With rSCAN, we obtain for a sheet of GeSb2SeTe3 (remark: doubtful) an ionization energy of 5.31 eV.
Calculations on a sheet of InTe (on the lattice of InSe) with PBE+D4 yield an ionization energy of 4.92 eV.
With HSEsol, we obtain for a sheet of BP an ionization energy of 5.43 eV.
With DFT (r2SCAN), we obtain for an atomically thin sheet of Bi2 Ge1 Te4 (-1% uniaxial strain along a shortest lattice vector) (remark: doubtful) an ionization energy of 4.73 eV.
With hybrid DFT (HSE06), we obtain for a sheet of AlOCl (on the lattice of VOCl) an ionization energy of 9.16 eV.
Calculations on an atomically thin sheet of Ge1 In1 Sb1 Te4 with WC (remark: doubtful) yield an ionization energy of 5.19 eV.
Calculations on an atomically thin sheet of tungsten telluride WTe2 with r2SCAN+rVV10 yield an ionization energy of 4.88 eV.
With DFT (PBEsol), we obtain for an atomically thin sheet of molybdenum tungsten sulfide MoWS4 an ionization energy of 5.85 eV.